When NaSr<sub>4</sub>Ta<sub>3</sub>O<sub>12</sub> (space group Im-3m) is calculated with PBEsol, the bulk modulus K is 142 GPa.